Calculated properties

the gas-phase reaction HfCp2Cl2 + cyclo[OSiH2OSiH2] → Hf(OSiH2OSiH2(cyclo[CHCHCHCHCH]))CpCl2 (second reactant: a molecular model of a siloxane ring of two Si; surface modeled: silica) was studied in PW6B95-D3(BJ)//ωB97X-D3(BJ) (remark: not checked against measurements), where its 298 K activation enthalpy for the singlet channel measured from the separated-reactant asymptote equals 57.1 kJ mol⁻¹.
the gas-phase abstraction Rh(acac)3 + CH3 → Rh(CH3C(O)CHC(CH2)O)(acac)2 + CH4 (acac: acetylacetonate) was studied in PBE0-D3(BJ)//ωB97X-D3(BJ) (remark: the same calculation in ωB97M-V missed its lab check on activation energies), where its activation enthalpy ΔH‡ at 298 K for the doublet pathway from isolated reactants equals 21.6 kJ mol⁻¹.
Within r²SCAN-D4//ωB97X-D3(BJ), the exchange reaction Pt(CH₃)Cl(CO)₂(g) + Al(CH₃)₃(g) → Pt(CH₃)₂(CO)₂(g) + Al(CH₃)₂Cl(g) (remark: not checked against measurements) is found to have a 298 K activation enthalpy for the singlet channel measured from the separated-reactant asymptote of -23.8 kJ mol⁻¹.
Within CCSD(T)//ωB97X-D3(BJ), the abstraction Ti(CH₃)Cl₃(g) + CH₃(g) → Ti(CH₃)Cl₂(g) + CH₃Cl(g) (remark: the same calculation in ωB97M-V missed its lab check on activation energies; its basis overbinds saddles with such heavy atoms, so the barrier is probably too low) is found to have an activation enthalpy ΔH‡ at 298 K for the doublet pathway from isolated reactants of 66.9 kJ mol⁻¹.
the gas-phase proton-transfer reaction SnCl₄ + HBr → SnBrCl₃ + HCl was studied in ωB97M-V//ωB97X-D3(BJ) (remark: this method missed its lab check on activation energies), where its 298 K activation enthalpy for the singlet channel measured from the separated-reactant asymptote equals 72.7 kJ mol⁻¹.
Within r²SCAN-D4//ωB97X-D3(BJ), the gas-phase oxidative addition Ru(CH2CHCH2)2 + CH3CH2I → Ru(CH2CHCH2)2(C2H5)I (remark: the same calculation in ωB97M-V missed its lab check on activation energies; part of the path wasn't followed, so the barrier may be higher; backside and radical paths weren't searched) is found to have a 298 K activation enthalpy for the singlet channel measured from the separated-reactant asymptote of -51.6 kJ mol⁻¹.
the gas-phase proton-transfer reaction GeH₄ + PH₃ → GeH₃PH₂ + H₂ was studied in PW6B95-D3(BJ)//ωB97X-D3(BJ) (remark: the same calculation in ωB97M-V missed its lab check on activation energies), where its 298 K activation enthalpy for the singlet channel measured from the separated-reactant asymptote equals 242.8 kJ mol⁻¹.
Within r²SCAN-D4//ωB97X-D3(BJ), the insertion SiBr₄(g) + SiF₂(g) → SiBr₃SiBrF₂(g) (remark: the same calculation in ωB97M-V missed its lab check on activation energies) is found to have a 298 K activation enthalpy for the singlet channel measured from the separated-reactant asymptote of 37.9 kJ mol⁻¹.
the gas-phase abstraction Pt(MeCp)(CH3)3 + CF3 → Pt(MeCp)(CH2)(CH3)2 + CHF3 was studied in ωB97M-V//ωB97X-D3(BJ) (remark: this method missed its lab check on activation energies), where its activation enthalpy ΔH‡ at 298 K for the doublet pathway from isolated reactants equals 15.6 kJ mol⁻¹.
the gas-phase proton-transfer reaction TiF₂I₂ + HF → TiF₃I + HI was studied in r²SCAN-D4//ωB97X-D3(BJ) (remark: the same calculation in ωB97M-V missed its lab check on activation energies), where its 298 K activation enthalpy for the singlet channel measured from the separated-reactant asymptote equals 9.9 kJ mol⁻¹.
the gas-phase oxidative addition CoCl2 + H2O → CoH(OH)Cl2 was studied in CCSD(T)//ωB97X-D3(BJ) (remark: the same calculation in ωB97M-V missed its lab check on activation energies; a large T1 diagnostic; its basis overbinds saddles with such heavy atoms, so the barrier is probably too low), where its activation enthalpy ΔH‡ at 298 K for the doublet pathway from isolated reactants equals 222.3 kJ mol⁻¹.
Within PBE0-D3(BJ)//ωB97X-D3(BJ), the gas-phase protolysis Ti(CH3)(NH2)Cp2 + NH3 → Ti(NH2)2Cp2 + CH4 (remark: the same calculation in ωB97M-V missed its lab check on activation energies) is found to have a 298 K activation enthalpy for the singlet channel measured from the separated-reactant asymptote of 138.9 kJ mol⁻¹.